Simulation summary

formula, space group, functional, ΔE_f [eV atom⁻¹], observed
Br2 Cd1 I2 Pb1, "C2/m, #12", rVV10, -1.04, -
CsCl-type FeAl, -, PBEsol, -0.36, "formation enthalpy -50 kJ/mol, or -0.26 eV/atom (B2)"
Ag1 Co4 Cu1 Ti6, "I4/mmm, #139", r²SCAN, -0.24, -
α-ThSi2-type LaGe2, I41/amd, r²SCAN, -0.75, -
Y1 Zn2 Zr1, "Amm2, #38", r²SCAN, -0.25, -
C9 Ge1 Sn2, "P3m1, #156", r²SCAN+rVV10, 0.96, -
Nb4 Ta3 Zr1, "P4/mmm, #123", PBEsol, 0.04, -
Co1 In2 Ni1, "P4/mmm, #123", PBEsol, -0.01, -
Li1 Na1 Sc2 Se4, "I-4, #82", r²SCAN, -1.63, -
Cd5HgS6, P3m1, PBEsol, -0.57, -
B2 Mg1 Ni2, "I4/mmm, #139", PBEsol, -0.28, -
Cd1 P2 Sr2, "P3m1, #156", PBEsol, -0.82, -
Ba2 Bi1 Hg1 Sb1, "P2_1/m, #11", PBEsol, -0.80, -
Be1 H1 P1 Sr1, "P3m1, #156", RPA@r²SCAN, -0.88, -
Cl3 Ge1 Na1, "R3c, #161", r²SCAN+D3(BJ)-ATM, -1.41, -
As3 Cd1 Mg1 Sb1 Si2, "P1, #1", PET-OMAD-S (machine-learned potential), -0.13, -